amorphous indium gallium zinc oxide with an atomic ratio of In:Ga:Zn = 4:2:3, O atom (bonded to 2 In, 1 Ga and 1 Zn at 1.93 to 2.18 Å), defect-free, quenched sample 1 / r2SCAN with semicore states (remark: such values missed their lab check; a learned potential made the glass) / ¹⁷O C_Q 2.67 MHz
the aqueous cleavage of the Si-Si bond of Si(GeH3)(SiH3)(OH)-SiH3 (a cluster model of SiGe) by HF, 3 further explicit waters, etchant at 1 mol/L, associative path / LC-ωPBE-D3(BJ)/SMD//B3LYP-D4 (remark: this method missed its lab check) / ΔG of the reactant complex vs. separated reactants (25 °C) 19.0 kJ/mol / Gibbs free energy of the first transition state (Si-F bond formation and 2 H transfers) relative to the separated reactants at 25 °C 60.6 kJ/mol / ΔG(INT) vs. separated reactants (adduct, 25 °C) 58.1 kJ/mol / TS2 free energy relative to the sum of the isolated reactants (Si-Si breaking, transfer of 2 H, T = 25 °C) 107.8 kJ/mol / Gibbs energy ΔG of the post-reactive complex relative to the reactants at infinite separation (25 °C) -72.9 kJ/mol
Ni(PF3)* ⟶ Ni* + PF3* dissociation on the mixed Al/Ni-terminated (110) facet of NiAl / harmonic transition-state theory on r2SCAN+rVV10//rev-vdW-DF2 (remark: the same calculation in rev-vdW-DF2 missed its lab check on barriers; an earlier saddle may be higher; the saddle is mainly another motion than the bond's breaking) / log10 of the forward rate coefficient in s⁻¹ at 200 °C 4.8 / log10 of the forward rate coefficient in s⁻¹ at 300 °C 6.1 / log10 of the forward rate coefficient in s⁻¹ at 400 °C 7.0 / log10(k_rev/s⁻¹) at 300 °C, per site at unit coverages 9.1
amorphous indium gallium zinc oxide with an atomic ratio of In:Ga:Zn = 1:3:6, Zn atom (bonded to 4 O; 2.92 Å from the defect) at an O vacancy (charge +2; the missing O was bonded to 1 In and 2 Zn; nearest metals In at 2.3 Å, Zn at 2.6 Å, Zn at 2.9 Å, Zn at 2.9 Å and Zn at 3.1 Å) / LAK on r2SCAN geometries (remark: such values missed their lab check; a learned potential made the glass) / ⁶⁷Zn NQCC (C_Q) -21.2 MHz
aqueous cleavage of the Si-O bond of Si(OH)3-OSO2OH (a cluster model of SiO2 in sulfuric acid) by water (helped by H3PO4), 3 further explicit waters, etchant at 1 mol/L, associative path / LC-ωPBE-D3(BJ)/SMD//B3LYP-D4 (remark: this method missed its lab check; the change with temperature is unreliable) / decadic logarithm of the Eyring–Polanyi rate per bond in s⁻¹ at 80 °C with etchant at 1 mol dm⁻³ 6.4 / decadic logarithm of the Eyring–Polanyi rate per bond in s⁻¹ at 160 °C with etchant at 1 mol dm⁻³ 7.6
bare amorphous InGaZnO4 substrate, surface Zn atom (bonded to 3 O, and to Cl of the adsorbate; 1.6 Å below the adsorbate-free surface's top heavy atom) beside intact adsorbed ZnCl2, coverage 0.86 per nm² / HSE06 ΔSCF on r2SCAN+rVV10 geometries (remark: its lab check passed, but had no case like this; one small patch, and a learned potential made the glass; its calibration, in a metal, may not carry over) / Zn 2p3/2 core-electron binding energy (CEBE) from the adsorbate-free substrate's vacuum level on a scale anchored to one measured line 1027.96 eV
the gas-phase dissociative ionization e⁻ + CF3O → CF3 + O⁺ + 2 e⁻, parent molecule: trifluoromethoxy radical / ωB97M-V//ωB97X-D3(BJ) (remark: not checked against measurements; unsure, as CCSD(T) disagrees) / 0 K thermochemical threshold energy 18.08 eV
the reaction MoOCl4* → MoOCl3* + Cl* on Mo/N-terminated β-Mo2N(001) / r2SCAN+rVV10//rev-vdW-DF2 (remark: the same calculation in rev-vdW-DF2 missed its lab check; it probably has a faster way to split) / ETS − EIS, with the adsorbed reactant as initial state 0.13 eV / apparent activation energy relative to the gas-phase reactant -6.86 eV
gaseous c-C4H8, name: cyclobutane / r2SCAN-D4//ωB97X-D3(BJ) (remark: this method's mean absolute error is over its lab check's limit) / vertical IE 10.59 eV
amorphous indium gallium zinc oxide with an atomic ratio of In:Ga:Zn = 10:1:1, O atom (bonded to 3 In at 2.08 to 2.12 Å), defect-free, quenched sample 2 / LAK on r2SCAN geometries (remark: such values missed their lab check; a learned potential made the glass) / ¹⁷O C_Q 4.63 MHz
gas-phase dissociative electron attachment e⁻ + i-C4H10 → tBu + H⁻, parent molecule: isobutane / r2SCAN-D4//ωB97X-D3(BJ) (remark: not checked against measurements) / 0 K thermochemical threshold energy 3.10 eV
amorphous indium gallium zinc oxide with an atomic ratio of In:Ga:Zn = 1:1:2, Ga atom (bonded to 4 O; 3.81 Å from the defect) at interstitial H (charge +1; as a hydroxyl; nearest metals Zn at 2.5 Å, Zn at 2.6 Å, In at 2.7 Å, In at 2.8 Å and Ga at 2.9 Å) / r²SCAN (remark: such values missed their lab check; a learned potential made the glass; includes a lasting rearrangement of the glass) / ⁷¹Ga quadrupole coupling constant (C_Q) 12.8 MHz / asymmetry ηQ of the quadrupole coupling tensor 0.57
gas-phase reaction [W(OMe)5]2 → 2 W(OMe)5 / a collision-limit estimate on PBE0-D3(BJ) (remark: not checked against measurements; a ground state's spin is unsure) / log10 of the upper limit to the high-pressure-limit rate constant (s⁻¹) at 200 °C 6.5 / log10 of the upper limit to the high-pressure-limit rate constant (s⁻¹) at 300 °C 9.1 / log10 of the upper limit to the high-pressure-limit rate constant (s⁻¹) at 400 °C 10.9
amorphous HfO2 with 6.7 OH per 100 Å² of surface, reaction MoOF4 → MoOF3* + F*, 1.19 nm² cell / r2SCAN+rVV10 (remark: one patch of a glass that a learned potential made; other bonds change too) / Mo–O separation at the saddle point for the bond that forms 1.82 Å / F–Hf separation at the saddle point for the bond that forms 1.98 Å / Mo–F separation at the saddle point for the bond that breaks 3.33 Å / lower bound on the saddle-point imaginary frequency 67 cm⁻¹
gas-phase reaction WCl5 + NH3 → WCl4(NH2) + HCl / ωB97M(2)//PBE0-D3(BJ) (remark: not checked against measurements; spin-orbit coupling is treated only roughly) / ΔH_rxn at 298 K -21.3 kJ/mol
β-Si3N4, aluminum atom occupying a silicon lattice site (Al_Si), charge 0, spin 1/2, about Cs symmetry, nucleus: N with 3 Si at 1.74 to 1.76 Å, 2.82 Å from the atom with the most spin, mean of 2 alike / DD-PBE0 on HSE06 geometries / a_iso(¹⁴N) 7.18 MHz / ¹⁴N anisotropic hyperfine constant b (A∥ = a + 2b) 6.17 MHz / quadrupolar coupling constant CQ for nitrogen-14 -1.29 MHz / Voronoi spin population of the atom 0.108 electrons